Simulation summary

Compound & Case & Functional & Remark & E_surf (mean of both faces, relative to the crystal and free H2O at 0 K) [J m-2] & Mean H2O uptake energy per molecule, relative to the adsorbate-free film (negative if downhill) [eV] \\
\hline
unsupported (111) nanosheet comprising 8 cationic layers of m-Hf0.5Zr0.5O2 (P21/c) & cations ordered in alternating Hf and Zr planes, 4 H2O per surface, in-plane cell area 49 Å² & one-shot HSE06 on r²SCAN+rVV10 orbitals and geometries & the same calculation in r2SCAN+rVV10 missed its lab check & -0.1 & -1.041 \\